SevenNet-l3i5 (machine-learned potential) predicts that monoclinic BiAuPtBaSb [#11] has a lowest zone-center optical phonon frequency (negative if imaginary) of 23.37 cm-1. PBEsol predicts that triclinic Pb₇S₂Se₂Te₃(100) surface [#2] (8.9 Å thick film) has a CBM depth below vacuum of 4.18 eV. r²SCAN+SOC gives Ge substituting for Si in ScPdSi [Pnma] (1 in 8) an average DOS within approximately ±0.4 eV of the Fermi level of 0.516 states/eV per atom. In the lab, AlNi2Ta (Fm-3m) shows a band gap of 0 eV (Heusler, a metal, no gap). MGGAC predicts that cubic AlNi₂Ta [#225] has a theoretical energy band gap of 0.00 eV. PBEsol gives neutral Se(Al) in rhombohedral AlInSe₂ [#160] (28-atom supercell, referenced to the pure elements) a defect formation energy of 2.90 eV. SOGGA gives P(Ge) in tetragonal ZnCu₂GeTe₄ [#121] (1-in-4 replacement) a theoretical gap between the highest occupied and lowest unoccupied levels of 0.000 eV. HSEsol predicts that neutral V(Sn) (site 1 of 2) in rhombohedral Sn₂FeMgO₆ [#146] (simulation box of 40 atoms) has a net spin magnetic moment per cell of 20 Bohr magnetons and a largest local magnetic moment (spin contribution) of 4.147 Bohr magnetons. HSE06 gives La(Lu) (7-fold site) in orthorhombic TaLu₃O₇ [#20] (1-in-12 replacement) a unit-cell edge length a of 7.493 Å, a cell length b of 10.41 Å, a unit cell dimension c of 7.355 Å, an avg. dopant–NN distance (7 neighbors) of 2.441 Å and a ΔV/V (per-atom volumes) of 1.524 %. r2SCAN gives Cs2WOBrCl4 [I4mm] a crystallographic density D_x of 4.087 g/cm³, a ⟨d_NN⟩ of 2.559 Å, a unit-cell edge length a of 7.276 Å, a unit cell dimension c of 10.55 Å, an average nearest-neighbor distance for bromine atoms of 2.766 Å and an average nearest-neighbor distance for chlorine atoms of 2.389 Å. vdW-DF-cx gives monoclinic RbCsH₂Br₂Cl₂ [#5] a CBM effective mass of 0.37 m₀. LDA gives orthorhombic Al₃As₂Sb(100) surface [#31] (12.4 Å thick film) a valence band maximum below the vacuum level of 5.26 eV. r2SCAN predicts that orthorhombic HgCu₂GeSe₃Te [#38] has a unit-cell edge length a of 8.375 Å, a cell length b of 8.333 Å, a unit cell dimension c of 11.28 Å, a crystallographic density D_x of 6.452 g/cm³, a ⟨d_NN⟩ of 2.469 Å and an average distance from Hg to its 4 nearest neighbors of 2.736 Å. HISS predicts that a (10-10)-oriented slab of Al₃IrNb₂ (about 9 Å thick, orientation given in the ordered crystal's axes, with copper in place of the outermost aluminum) has an electron work function of 4.16 eV. r2SCAN predicts that tetragonal GaPtSi [#129] has a formation energy of -0.57 eV/atom. r2SCAN gives neutral V(Pd) in rhombohedral AlPdSr₂ [#160] (28-atom supercell, referenced to the pure elements) a defect formation energy of 2.27 eV. PBEsol gives Co(W) in monoclinic strontium tungsten oxide (SrWO₄) [#15] (1-in-4 replacement) a net spin magnetic moment per cell of 1 Bohr magnetons and a largest local magnetic moment (spin contribution) of 0.497 Bohr magnetons.